Calculated properties

Q: What does DFT-HSE06 give for a sodium substitutional on magnesium neighboring a nitrogen substitutional on oxygen in periclase (magnesia) (charge +1, spin 1/2, about Cs symmetry, nucleus: Mg with 6 O at 2.04 to 2.26 Å, 3.01 Å from the atom with the most spin, mean of 2 alike) (remark: this charge is never the stable one; the isotropic part lacks core polarization)?
A: The ²⁵Mg HFC principal component Aii (smallest in magnitude) is -1.40 MHz, the magnesium-25 hyperfine interaction along the principal axis of second-strongest coupling is -1.46 MHz and the largest-magnitude principal value of the ²⁵Mg hyperfine tensor is -2.39 MHz.

Q: What does RPBE//rev-vdW-DF2 give for the reaction Ni(tmeda)Cl2* → Ni(CH3N(CH2)CH2CH2N(CH3)CH3)Cl2* + H* on Al-terminated Ni2Al3(10-11) (tmeda: tetramethylethylenediamine) (remark: may be bound too weakly, as this method favours another spin; it probably has a faster way to split)?
A: The activation energy from the adsorbed reactant is 1.49 eV and the ETS relative to the gas-phase reactant is -1.60 eV.

Q: What does RPBE//rev-vdW-DF2 give for the reaction Ru(acac)3* → Ru(CH3C(O)CHC(CH2)O)(acac)2* + H* on Ru(10-15) predosed with 5.9 Si per nm² (1.69 nm² cell, acac: acetylacetonate) (remark: the reactant is unbound in this method, so this means little)?
A: The activation energy from the adsorbed reactant is 0.20 eV.

Q: What does DFT-r2SCAN give for an O vacancy (charge +1; the missing O was bonded to 3 Ga; nearest metals Ga at 2.1 Å, Ga at 2.5 Å, Ga at 2.6 Å, Zn at 2.7 Å and Ga at 3.5 Å) in amorphous indium gallium zinc oxide with an atomic ratio of In:Ga:Zn = 1:3:2 (remark: not checked against measurements; a learned potential made the glass; this form is never the stable one in HSE06)?
A: The rms EPR linewidth ΔB_rms (whole pattern, In, Ga and H hyperfine structure) is 80.7 mT, the rms width of the whole ESR spectrum from In, Ga and H hyperfine coupling with the dominant nucleus omitted is 20.3 mT and the spin delocalization (participation ratio, fraction of the ~170-atom cell) is 0.044.

Task: estimate the rev-vdW-DF2 result for the reaction Al(CH3CH(CH2)CH3)3* → Al(CH3CH(CH2)CH3)2* + CH3CH(CH2)CH3* on Al-terminated RuAl(100) precovered with 6.2 CO per nm² (1.61 nm² cell) (remark: this method missed its lab check on clean surfaces' barriers; the layer rearranges into a higher form than its reference, and a lower one may exist; an adsorbed state may be short-lived; the barrier may be far too high, as the path may not begin at the reactant's lowest pose; only an estimate, as no saddle converged).
Answer: activation energy from the adsorbed reactant 1.13 eV

Q: What does DFT-HSE06 give for a magnesium substitutional on aluminum neighboring a hafnium substitutional on aluminum in α-aluminum oxide (charge +1, spin 1/2, about C1 symmetry, nucleus: O with 3 Al at 1.84 to 2.02 Å and 1 Mg at 2.36 Å, with the most spin)?
A: The ¹⁷O isotropic hyperfine coupling constant is -50.3 MHz, the anisotropic ¹⁷O hyperfine coupling constant b (A∥ = a + 2b) is -96.4 MHz, the ¹⁷O NQCC is -10.3 MHz, the η_EFG is 0.31, the spin density integrated over the atom's Voronoi cell is 0.607 electrons and the s-projected spin magnetization within the atom's PAW sphere is 0.011 electrons.

Task: estimate the LAK on r2SCAN geometries result for an In atom (bonded to 5 O; 3.88 Å from the defect) at an O vacancy holding two H (charge 0; as two H on metals; the missing O was bonded to 3 In and 1 Ga; nearest metals In at 1.9 Å, In at 2.1 Å, Ga at 2.4 Å, In at 2.5 Å and In at 3.9 Å) in a-In-Ga-O (cation ratio In:Ga = 1:1) (remark: such values missed their lab check, which had only other elements; a learned potential made the glass; the sign means little, as η is near 1).
Answer: C_Q(¹¹⁵In) 123 MHz

Task: estimate the optB86b-vdW on r2SCAN geometries result for Sc solute in Cu (copper) [Fm-3m, No. 225] (remark: the same calculation in r2SCAN missed its lab check on differences between solutes).
Answer: equilibrium activation energy for diffusion by the vacancy mechanism, relative to its most stable site 1.56 eV

Task: estimate the result of a mean-field microkinetic model on r2SCAN+rVV10//rev-vdW-DF2 (worse than guessing on published processes) for two-step thermal ALD of Mo on Mo(111) (first CpMo(CO)2(NO), then O3) (doses: 10 Pa for 2 s then 100 Pa for 10 s, with 5 s purges) (remark: this model missed its lab check; the growth of metal is probably false, as such processes give oxides; the precursor already loosens a ligand as it lands; the model has no sink for the precursor's carbon, so any that stays limits growth; saturation is unsure, as dense layers rebuild the surface; no growth of Mo, with solid MoO2 favoured; that may be false, as this functional puts deposition too far uphill).
Answer: net GPC (Mo, 100 °C) 0.00 atoms/nm² and net GPC (Mo, 200 °C) 0.00 atoms/nm²

Q: What does DFT-r2SCAN give for one F atom captured by the Si monovacancy in WSi2 (tungsten disilicide) [I4/mmm, No. 139] (fluorine with 1 W and 4 Si in its coordination shell) (remark: not checked against measurements)?
A: The vacancy trapping energy of interstitial fluorine neglecting zero-point energy (positive when trapping is favorable) is 4.25 eV and the interstitial F–vacancy binding energy including zero-point energy (positive = attractive) is 4.28 eV.

Q: What does B3LYP-D4/C-PCM give for the first intermediate (INT1) of the Si(OSiH3)F2-OSiH3 + HF2⁻ reaction in water (Si–O bond cleavage, cluster model of SiO2) (4 further explicit waters, etchant at 1 mol/L, associative path; at this point: adduct)?
A: The r(Si–O_leaving) is 1.672 angstrom.

Task: estimate the ωB97X-D3(BJ) result for the post-reaction complex of the abstraction RhH(PF3)4 + O → Rh(PF3)4 + OH in the gas phase (S = 1).
Answer: distance between the Rh and H atoms whose bond is broken in the reaction 3.41 angstrom, Mayer bond order of the Rh–H bond broken in the reaction 0.00, O–H separation for the bond created by the reaction 0.98 angstrom and MBO of the O–H bond that forms in the reaction 0.96

Task: estimate the BEEF-vdW on rev-vdW-DF2 geometries result for an ordered monolayer of the carboxylic acid C12H24O3 (R-COOH → RCOO* + ½ H2, R = 11-hydroxyundecyl) on adsorbate-free Al(111) surface (grafting density 3.63 molecules/nm², 1 per simulation cell) (remark: not checked against measurements).
Answer: work function of the bare surface 4.28 eV

Q: What does RPBE//rev-vdW-DF2 give for the reaction MoH2Cp2* → MoH2(Cp)* + (Cp)* on Mo/Si-terminated tetragonal MoSi2(110) (remark: this method puts whole depositions too far uphill)?
A: The surface reaction energy ΔE, each adsorbate in its own cell is -0.17 eV.

Q: What does DFT-r2SCAN give for a zirconium substitutional on aluminum neighboring an yttrium substitutional on aluminum in wurtzite aluminum nitride (lowest-energy configuration for each charge state) (remark: not checked against measurements)?
A: The defect relaxation volume for q = 0 is 22.1 Å3, the rate of change of formation energy with (001) in-plane biaxial tensile strain at charge 0 is -592 meV/%, the strain derivative of the defect formation energy for uniaxial stress along [100] (tensile strain positive), charge state 0, minimum over defect orientations is -230 meV/% and the rate of change of the formation energy with uniaxial-stress tensile strain along [100], q = 0, highest value over orientations is -202 meV/%.

Q: What does r2SCAN+rVV10 give for monolayer CuYP2S6 with a CuInP2S6-type structure (second-lowest form kept from a search in a 1×2 cell, on the polar form's lattice, space group P21) (remark: not checked against measurements; only roughly relaxed, and may have returned to the polar or another known form)?
A: The E_rel (reference: polar phase) is -62 meV per 10-atom cell, the magnitude of the electrostatic potential step across it is 0.00 V and the geometric thickness (between the outermost planes of atomic centers) is 3.71 angstrom.

Task: estimate the HSE06 on r2SCAN geometries result for Ge substituting for P at the In core of a 30° Shockley partial in InP (indium(III) phosphide) [F-43m, No. 216] (Burgers vector 1/6⟨112⟩, line along ⟨110⟩, glide plane (111), core structure: glide set, with its core atoms paired along the line, one defect per 16.7 Å of line) (remark: the same calculation in r2SCAN missed its lab check in Si; includes the potential of a charged line, which depends on the cell).
Answer: binding energy to the dislocation, positive if they attract, Fermi level 65% of the way up the gap, charge +1 at the core and -1 in the bulk 0.60 eV and Eb to the dislocation (q = -1, Eb > 0 attractive) 0.20 eV

Task: estimate the LAK on r2SCAN geometries result for an O atom (bonded to 1 In and 3 Zn; 2.86 Å from the defect) at an O vacancy (charge +2; the missing O was bonded to 1 In, 1 Ga and 2 Zn; nearest metals Zn at 2.1 Å, Zn at 2.3 Å, In at 2.4 Å, Ga at 2.4 Å and Zn at 3.3 Å) in amorphous indium gallium zinc oxide with an atomic ratio of In:Ga:Zn = 2:1:3 (remark: such values missed their lab check; a learned potential made the glass).
Answer: ¹⁷O quadrupolar coupling constant C_Q 2.22 MHz

Task: estimate the r2SCAN+rVV10 result for an indium substitutional on cadmium in zinc blende cadmium telluride [F-43m, No. 216].
Answer: Bader charge on In for defect charge state q = +1 0.87 e

Task: estimate the DFT-r2SCAN result for an O atom (bonded to 4 In; 3.42 Å from the defect) at an O vacancy holding one H (charge -1; as H on metal; the missing O was bonded to 3 In; nearest metals In at 1.7 Å, In at 1.9 Å, In at 2.2 Å, In at 3.3 Å and In at 3.7 Å) in amorphous In2O3 (remark: not checked against measurements; a learned potential made the glass; the structure isn't a minimum in HSE06; it may ionize in a larger cell; metals trap two of the electrons, and in HSE06 such forms are almost never as stable as charge +1; without the cell's charged background, about 0.2 eV higher per unit of positive charge; with the core hole its sign may differ).
Answer: O 1s binding energy shift in the initial-state approximation, relative to the O mean in the pristine film 0.47 eV and change in the atom's initial-state O 1s binding energy on introducing the defect -0.10 eV

Task: estimate the RPBE on r2SCAN geometries result for a recoil event initiated on the antimony sublattice of Sb2Te3 (antimony(III) telluride) (tetradymite structure, recoiling atom with 6 Te bonds, 140-atom supercell, 0 K, at the r2SCAN+rVV10 lattice, about 3° off the direction of one bond, heading into that neighbour, 3° from the nearest bond, 54° from the c axis, trajectory line 0.1 Å from the Te atom 3.0 Å ahead, single trajectory, PKA energy 14.3 eV) (remark: not checked against measurements).
Answer: stored defect energy after relaxation 3.15 eV

Task: estimate the PBE0-D3(BJ)/SMD//B3LYP-D4 result for H3PO4-induced splitting of SiF3-OSi(OH)F2 (SiO2 model cluster) at its Si–O bond under aqueous conditions (3 extra explicit H2O, [etchant] = 1 M, associative pathway) (remark: this method missed its lab check).
Answer: G(INT2, adduct) − G(separated reactants) at 25 °C 11.3 kJ mol⁻¹ and G_rel of the product complex (25 °C, reference: infinitely separated reactants) 16.3 kJ mol⁻¹

Q: What does ωB97X-D3(BJ) give for Ta(CH3)3Cl2 + GeH2 → Ta(GeH2Cl)(CH3)3Cl (insertion, gas phase)?
A: The r(Ta–Cl) of the reacting bond in the first reactant is 2.33 angstrom, the Mayer bond order (MBO) of the reactive Ta–Cl bond in the first reactant is 1.11 and the Hirshfeld charge of Ta in the first reactant is 0.68 e.

Q: What does DFT-HSE06 give for a Si dangling bond (backed by three Si) with added S near the interface of SiO2 on Si0.75Ge0.25(001) strained to Si (0.8 Å into the Si0.75Ge0.25 from interface 2) (remark: one site in one model; the site was built around H, so may be tight; a lower structure may be missing; the passivant also bonds to other atoms; the defect moves or rebonds away from this site; a nearby site is lower; not checked against measurements)?
A: The sulfur binding energy (positive when bound, relative to the free atom) for a charge-conserving reaction at q = 0 is 3.78 eV, the binding energy with respect to free atomic sulfur for a mid-gap Fermi level in Si0.75Ge0.25 (positive means favourable) is 3.78 eV and the binding energy relative to an isolated S atom with the Fermi level at the conduction band minimum of Si0.75Ge0.25 (positive = bound) is 3.55 eV.